Computed values

| Compound | Symmetry | Method | Result |
|---|---|---|---|
| HoCu2In | Fm-3m | r2SCAN meta-GGA | electron–phonon coupling constant times mean square phonon energy in r2SCAN 55 meV²; logarithmic moment ω_log of the Eliashberg spectral function at the r2SCAN level 10.6 meV |
| InTi4N3 | P63/mmc | r2SCAN meta-GGA | electron–phonon coupling constant times mean square phonon energy in r2SCAN 306 meV²; logarithmic moment ω_log of the Eliashberg spectral function at the r2SCAN level 32.7 meV; clean-limit depairing current density 0.00 MA/cm² |
| orthorhombic Sc₃Ni₃Al | No. 63 | r2SCAN meta-GGA | electron–phonon coupling constant times mean square phonon energy in r2SCAN 129 meV²; Allen–Dynes logarithmic average frequency 17.5 meV |
| orthorhombic Sc₃Cu₄Ge₄ | No. 71 | r2SCAN meta-GGA | electron–phonon coupling constant times mean square phonon energy in r2SCAN 72 meV²; logarithmic moment ω_log of the Eliashberg spectral function at the r2SCAN level 16.2 meV |
| tetragonal HfTi₂Al₅ | No. 139 | r2SCAN meta-GGA | electron–phonon coupling constant times mean square phonon energy in r2SCAN 269 meV²; logarithmic moment ω_log of the Eliashberg spectral function at the r2SCAN level 25.8 meV |
| hexagonal Zr₆ZnBi₂ | No. 189 | r2SCAN meta-GGA | electron–phonon coupling constant times mean square phonon energy in r2SCAN 63 meV²; Allen–Dynes logarithmic average frequency 14.6 meV |
| PrAgAs2 | Pnma | r2SCAN meta-GGA | electron–phonon coupling constant times mean square phonon energy in r2SCAN 51 meV²; logarithmic moment ω_log of the Eliashberg spectral function at the r2SCAN level 14.2 meV |
| rhombohedral In₃SnO₆ | No. 148 | r2SCAN meta-GGA | electron–phonon coupling constant times mean square phonon energy in r2SCAN 511 meV²; Allen–Dynes logarithmic average frequency 38.7 meV |
| orthorhombic NiPdSi₂ | No. 26 | r2SCAN meta-GGA | electron–phonon coupling constant times mean square phonon energy in r2SCAN 195 meV²; logarithmic moment ω_log of the Eliashberg spectral function at the r2SCAN level 19.6 meV |
| NdPt2B | P6222 | r2SCAN meta-GGA | electron–phonon coupling constant times mean square phonon energy in r2SCAN 170 meV²; logarithmic moment ω_log of the Eliashberg spectral function at the r2SCAN level 13.4 meV |
| orthorhombic Ni₃Sn | No. 59 | r2SCAN meta-GGA | electron–phonon coupling constant times mean square phonon energy in r2SCAN 57 meV²; Allen–Dynes logarithmic average frequency 17.8 meV |
| monoclinic Sc₆Se₂S | No. 14 | r2SCAN meta-GGA | electron–phonon coupling constant times mean square phonon energy in r2SCAN 138 meV²; logarithmic moment ω_log of the Eliashberg spectral function at the r2SCAN level 16.2 meV; clean-limit depairing current density 0.00 MA/cm² |